[G0W0 with spin-orbit coupling] cesium tetrafluoroaurate(III) (No. 221): calculated Eg = 7.75 eV